InAlGaP3 (space group Cm, no. 8); PET-OMAD-S+D3(BJ) (machine-learned potential); Hill-averaged shear modulus GH 37.20 GPa; Young's modulus (Voigt–Reuss–Hill average) 96.58 GPa; Γ-point frequency of the computational cell's topmost phonon branch 440.2 1/cm; ΔE relative to the P3m1 ordered structure (33% unlike pairs) -7.486 meV/atom
InScN2 (space group C2, no. 5); PET-OMAD-S (machine-learned potential); Hill-averaged shear modulus GH 105.0 GPa; Young's modulus (Voigt–Reuss–Hill average) 263.4 GPa
Cd3SSeTe (space group P3m1, no. 156); PET-OMat-S (machine-learned potential); Hill-averaged shear modulus GH 15.02 GPa; Young's modulus (Voigt–Reuss–Hill average) 40.29 GPa; elastic stiffness c11 62.53 GPa; elastic stiffness c12 33.78 GPa; elastic stiffness c13 29.09 GPa; elastic stiffness c33 72.30 GPa
Ta3TiO8 (space group P2/m, no. 10); MACE-MPA-0 (machine-learned potential); Hill-averaged shear modulus GH 75.63 GPa; Young's modulus (Voigt–Reuss–Hill average) 203.2 GPa
cubic BaTiO3 (space group Pm-3m); PET-OMat-S (machine-learned potential); Hill-averaged shear modulus GH 104.0 GPa; Young's modulus (Voigt–Reuss–Hill average) 256.4 GPa; elastic stiffness c11 275.2 GPa; elastic stiffness c12 102.4 GPa; elastic stiffness c44 117.7 GPa; polycrystalline Poisson's ratio ν (Hill average) 0.233; vs measured: Young's modulus 120 GPa (cubic, ceramic, above Tc), C11 214 GPa (cubic), C12 140 GPa (cubic), C44 108 GPa (cubic, single crystal, paraelectric phase); BaTiO3 (P4mm): shear modulus 37 GPa (298 K), Poisson's ratio 0.34 (ceramic, 298 K, about 99% dense, ultrasonic)
Hg2CdSe3 (space group Imm2, no. 44); DFT-PBEsol (remark: doubtful); Hill-averaged shear modulus GH 13.74 GPa; Young's modulus (Voigt–Reuss–Hill average) 37.86 GPa; polycrystalline Poisson's ratio ν (Hill average) 0.378; longitudinal acoustic velocity (polycrystalline average) 3.114 km/s; S-wave velocity of the polycrystalline material 1.379 km/s; θD^el 151.3 K
Pb4Se3S (space group Pm-3m, no. 221); DFT-r2SCAN; Hill-averaged shear modulus GH 29.54 GPa; Young's modulus (Voigt–Reuss–Hill average) 74.69 GPa; elastic stiffness c11 128.5 GPa; elastic stiffness c12 15.02 GPa; elastic stiffness c44 18.47 GPa; polycrystalline Poisson's ratio ν (Hill average) 0.264
Co9Mo (space group P-6m2, no. 187); PET-OMat-S (machine-learned potential); Hill-averaged shear modulus GH 80.90 GPa; Young's modulus (Voigt–Reuss–Hill average) 212.2 GPa; elastic stiffness c11 297.4 GPa; elastic stiffness c12 166.4 GPa; elastic stiffness c13 104.0 GPa; elastic stiffness c33 344.3 GPa
ZnHg4Te5 (space group I-4m2, no. 119); PET-OMAD-S (machine-learned potential); Hill-averaged shear modulus GH 13.67 GPa; Young's modulus (Voigt–Reuss–Hill average) 36.98 GPa; elastic stiffness c11 64.22 GPa; elastic stiffness c12 24.46 GPa; elastic stiffness c13 36.47 GPa; elastic stiffness c33 54.58 GPa
TiNbSr2O6 (space group P4/mmm, no. 123); SevenNet-l3i5 (machine-learned potential); Hill-averaged shear modulus GH 81.05 GPa; Young's modulus (Voigt–Reuss–Hill average) 208.6 GPa; polycrystalline Poisson's ratio ν (Hill average) 0.287; longitudinal acoustic velocity (polycrystalline average) 7.183 km/s; S-wave velocity of the polycrystalline material 3.928 km/s; θD^el 554.3 K
AlSc2N3 (space group I4/mmm, no. 139); DFT-PBEsol; Hill-averaged shear modulus GH 166.3 GPa; Young's modulus (Voigt–Reuss–Hill average) 397.7 GPa; elastic stiffness c11 445.4 GPa; elastic stiffness c12 69.43 GPa; elastic stiffness c13 130.0 GPa; elastic stiffness c33 408.0 GPa
MgSrLi2AsPO8 (space group P3, no. 143); MACE-MPA-0 (machine-learned potential); Hill-averaged shear modulus GH 45.95 GPa; Young's modulus (Voigt–Reuss–Hill average) 117.1 GPa; elastic stiffness c11 151.6 GPa; elastic stiffness c12 63.93 GPa; elastic stiffness c13 50.09 GPa; elastic stiffness c33 148.8 GPa
GaInO3 (space group R3c, no. 161), lattice parameters set to BiGaO3 values; MACE-MPA-0 (machine-learned potential); Hill-averaged shear modulus GH 31.68 GPa; Young's modulus (Voigt–Reuss–Hill average) 83.21 GPa; elastic stiffness c11 156.0 GPa; elastic stiffness c12 89.89 GPa; elastic stiffness c13 17.99 GPa; elastic stiffness c33 127.9 GPa
Ni2Ir2GeSi (space group P-6m2, no. 187); MACE-MPA-0 (machine-learned potential); Hill-averaged shear modulus GH 65.64 GPa; Young's modulus (Voigt–Reuss–Hill average) 181.8 GPa; elastic stiffness c11 359.4 GPa; elastic stiffness c12 270.6 GPa; elastic stiffness c13 174.0 GPa; elastic stiffness c33 413.1 GPa
NiRuFe2 (space group R-3m, no. 166); SevenNet-0 (machine-learned potential); Hill-averaged shear modulus GH 42.38 GPa; Young's modulus (Voigt–Reuss–Hill average) 117.7 GPa; elastic stiffness c11 273.1 GPa; elastic stiffness c12 144.9 GPa; elastic stiffness c13 80.87 GPa; elastic stiffness c33 445.5 GPa
β-H2NiO2; vdW-DF-C09; Hill-averaged shear modulus GH 49.69 GPa; Young's modulus (Voigt–Reuss–Hill average) 125.2 GPa; elastic stiffness c11 189.9 GPa; elastic stiffness c12 84.46 GPa; elastic stiffness c13 45.81 GPa; elastic stiffness c33 102.7 GPa